First-principles data

Pt$_6$AgIn in P4/mmm, neutral point defect V$_\text{In}$, 32-atom cell, μ$_i$ = μ$_i$(pure element); PBEsol; formation energy 2.56 eV
SnSi$_6$CGe$_6$ in Cm, point defect P$_\text{Ge}$ (site 6 of 6), 1 in every 18 substituted; HSE06; density of states within about 0.4 eV of the Fermi level 0.045 states/eV per atom
Pb$_2$CdS$_3$ in P-3m1, point defect Te$_\text{S}$ (next to 3 Cd and 3 Pb), 1 in every 27 substituted; PBEsol; substitution energy 0.74 eV
Y₄SiPTe₂ in #10, neutral Y monovacancy (VY) (next to 2 P, 1 Si and 3 Te), periodic cell with 32 atoms; LDA; density of states within about 0.4 eV of the Fermi level 0.215 states/eV per atom
FrTlCl$_3$ in R-3; HSE06; calculated gap between filled and empty levels 2.161 eV
Ga$_7$N$_3$P$_4$ in Cm, point defect Pb$_\text{Ga}$ (site 4 of 7), 1 in every 21 substituted; SOGGA; calculated gap between filled and empty levels 0.000 eV
Pd$_2$SnTe$_3$Se$_3$ in Cm, neutral point defect V$_\text{Te}$ (5-fold site), supercell size: 27 atoms; LDA; density of states within about 0.4 eV of the Fermi level 0.488 states/eV per atom
TaTi$_2$C$_3$ in P-3m1; HSEsol; density of states within about 0.2 eV of the Fermi level 0.199 states/eV per atom
Nb$_2$MoNi in P4/mmm; LDA; density of states within about 0.2 eV of the Fermi level 1.003 states/eV per atom; mean Fermi velocity 3.134 10⁵ m/s
Co$_3$Ni in R-3m; PBEsol; density of states within about 0.2 eV of the Fermi level 1.082 states/eV per atom; mean Fermi velocity 3.059 10⁵ m/s; spin polarisation near the Fermi level -71.52 %; shear modulus (Hill average) 121.7 GPa; Young's modulus (Hill average) 312.5 GPa; elastic constant C11 440.3 GPa
Ir$_2$In$_3$ in P-3m1, (0001) surface, 22.0 Å slab; HSE06; work function 4.25 eV
Sc6Sn2O, (0001) film, about 10 Å thick (on the ordered crystal's own axes); r²SCAN; density of states within about 0.2 eV of the Fermi level 1.187 states/eV per atom
CaAuAs in P31m, neutral point defect V$_\text{Au}$, 27-atom cell, μ$_i$ = μ$_i$(pure element); PBEsol; formation energy 0.55 eV
Ta$_2$Cr$_2$O$_{11}$ in R-3m; rVV10; bulk modulus 46 GPa
BaPt4In in F-43m, Cs substituting for Ba, 1 in 4; PBEsol+U; density of states within about 0.4 eV of the Fermi level 0.448 states/eV per atom
V$_2$W in I4/mmm; PBEsol; density of states within about 0.4 eV of the Fermi level 1.162 states/eV per atom